[DFT (r2SCAN)] MoV2HfO6 [R3, rhombohedral] (remark: doubtful): net magnetization = 0.2 Bohr magnetons per atom